r2SCAN meta-GGA predicts that Li4Yb3Ge2N6 in C2/m has a position of the reflectivity dip of 560 nm and a dip reflectivity R_dip of 14 %.